{"compound": "InGaO3(0001) surface", "space_group": "R-3", "system": "18.8 Å thick", "method": "SevenNet-l3i5 (machine-learned potential)", "specific surface energy [J/m^2]": 0.98}
{"compound": "Sn2GeSe6", "space_group": "P-31m", "system": "neutral Sn-on-Se antisite, 27-atom cell", "method": "r2SCAN+D3(BJ)", "avg. 1NN radial relaxation around the defect (+ outward, − inward) [Å]": 0.221, "largest atomic shift in the host crystal [Å]": 0.723}
{"compound": "alpha-Hf(0001) surface", "system": "7.6 Å thick", "method": "WC", "D(E) averaged from about 0.2 eV below to about 0.2 eV above E_F [states/eV per atom]": 1.791}
{"compound": "Ta2O5(010) surface", "space_group": "Cmmm", "system": "13.0 Å thick", "method": "LAK", "remark": "doubtful: it includes the strain energy of another functional's geometry", "specific surface energy [J/m^2]": 0.72}